At the HSE06 on r2SCAN geometries level, a Ga atom (bonded to 6 O at 1.90 to 2.12 Å) in amorphous oxide with a metal composition of In:Ga:Zn = 2:3:1 (defect-free, quenched sample 2) (remark: such values missed their lab check; a learned potential made the glass) shows a ⁷¹Ga quadrupolar coupling constant C_Q of 10.6 MHz.
According to RPBE//rev-vdW-DF2, atomic titanium adsorbed as a layer on N/Ti-terminated TiN(100) (1.07 nm² cell) (remark: not checked against measurements) has a mean energy of formation per adsorbate from Ti(s) at 0.9 per nm² of 2.40 eV and a mean energy of formation per adsorbate from Ti(s) at 11.2 per nm² of 0.21 eV.
At the r2SCAN meta-GGA level, an O atom (bonded to 2 In and 1 Ga; 2.64 Å from the defect) at interstitial H (charge +1; as a hydroxyl; nearest metals Zn at 2.6 Å, Zn at 2.6 Å, Zn at 2.7 Å, In at 2.9 Å and Ga at 3.1 Å) in a-InGaZnO₄ (cooling rate 270 K/ps) (remark: not checked against measurements; a learned potential made the glass; without the cell's charged background, about 0.2 eV higher per unit of positive charge; with the core hole its sign may differ) shows an initial-state contribution to the O 1s binding energy shift from the average over O atoms in the defect-free film of 0.20 eV and a defect-induced initial-state shift in the O 1s binding energy of the same atom of -0.02 eV.
At the r2SCAN+rVV10 level, the band of the antisymmetric N-H stretch of weakly hydrogen-bonded NH2 bonded to Si (one mode per cell) at the reacting site after the step N-H* + SiMe3Cl → N-SiMe3* + HCl on β-Si₃N₄(0001) with NH₂ and NH coverages of 6.0 and 6.0 nm⁻² (1.5 nm² cell) (remark: such values missed their lab check in r2SCAN+rVV10; the product may have lower forms; rough for a hydrogen-bonded group) shows an anharmonic vibrational frequency in the Morse approximation of 3460 cm⁻¹.